## CCCHO* on Mo(321)
rev-vdW-DF2 results
shortest adsorbate-to-substrate C–Mo bond distance: 2.10 Å
shortest adsorbate-to-substrate O–Mo bond distance: 2.10 Å
d_max(C-C) within the adsorbate: 1.46 Å
carbon–hydrogen bond length in the adsorbate: 1.09 Å
carbon–oxygen bond length in the adsorbate: 1.40 Å

## pyrrole adsorbed on bare β-Mo2N(001), intact molecule, surface coverage 0.69 nm^-2
rev-vdW-DF2 results
remark: the surface is metastable, as it has a lower form
shortest C(adsorbate)-Mo(surface) bond length: 2.25 Å